Crystal & System & Functional & Distance r(Be–O) to the nearest O (counting atoms neighbouring Be or its initial position) [Å] & Be–O stretching force constant for the nearest O among the neighbors of Be and of its initial site [eV/Å²] & Distance r(Be–O) for the 2nd to 3rd nearest of the O atoms adjacent to Be or to its site before relaxation [Å] & Be–O stretching force constant for the 2nd to 3rd nearest O atoms among the neighbors of Be and of its initial site [eV/Å²] & Distance r(Be–O) to the 4th–5th closest O (counting the neighbours of Be and those of its starting position) [Å] & Stretching constant k(Be–O) for the 4th–5th nearest O among atoms neighboring Be or its starting site [eV/Å²] \\
\hline
cassiterite (SnO2) & tin-site beryllium, charge -2, Be relaxed off the site & hybrid DFT (HSE06) & 1.61 & 7.1 & 1.65 & 4.6 & 2.63 & -1.8 \\